First-principles data

Calculations on α-tungsten carbide ((11-20)-plane biaxial strain: +1.5%) with hybrid DFT (HSE06) yield a D(E) averaged from about 0.2 eV below to about 0.2 eV above EF of 0.083 states/eV per atom, an E_strained − E_unstrained of 13.87 meV per atom and a half-trace of the in-plane stress tensor (compression negative) of 14.27 GPa.

As measured, unstrained Si3N4 (c (cubic), Fd-3m) has a band gap of 4.8 eV. With LAK, we obtain for cubic silicon nitride (under uniaxial strain of +0.8% in the [110] direction) a computed minimum direct energy gap of 4.345 eV.

With DFT (PBEsol), we obtain for orthorhombic Ba4SrPbN2Bi2 (#65) a volume per atom of 30.7 Å³ per atom.

With DFT (PBEsol), we obtain for chalcopyrite MgSiN2 (I-42d) (+2.4% biaxial strain in the (001) plane) (remark: doubtful) a harmonic mean of the directional hole effective masses of 2.168 m₀.

Calculations on orthorhombic V-Au compound VAu2 (#63) (uniaxially strained by -4.5% along [100], zero transverse strain) with DFT (r2SCAN) yield a D(E) averaged from about 0.4 eV below to about 0.4 eV above EF of 0.633 states/eV per atom and a largest local spin magnetic moment μ_spin of 2.053 μB.

Measurements on PdSe2 (distorted pyrite-type orthorhombic, Pbca) at ambient pressure find a density of 6.77 g/cm³. With DFT (r2SCAN), we obtain for pyrite-type palladium diselenide (under an applied pressure of 2 GPa) a cell parameter a of 6.194 Å, a D_calc of 7.388 g/cm³, a mean nearest-neighbor separation of 2.456 Å, a smallest first-neighbour distance of selenium of 2.384 Å, a longest Se bond length in the first coordination shell of 2.598 Å and a volume strain εV of -2.040 %.

Calculations on cubic cobalt palladium arsenide CoPdAs (#216) with DFT (PBEsol) yield a formation energy of -0.16 eV atom⁻¹.

Calculations on Na2TlNbO4 (I-42m) with DD-RSH-CAM yield a computed band gap of 5.68 eV.

With DFT (PBEsol), we obtain for AuCdGa2 (Cmcm) a volume per atom of 18.6 Å³ per atom.

Calculations on rhombohedral KScSeTe (#160) with hybrid DFT (HSE06) yield a computed band gap of 1.70 eV.

Calculations on triclinic C17H15NO4 (#1) with rVV10 (remark: doubtful: the result may have an error that comes from the set-up or the analysis) yield a longest C bond length in the first coordination shell of 1.518 Å.

With DFT (r2SCAN), we obtain for trigonal Ga4Al2PSb5 (#156) (under uniaxial strain of +2.25% in the [1-100] direction) an average strain perpendicular to the loading direction of -0.468 %.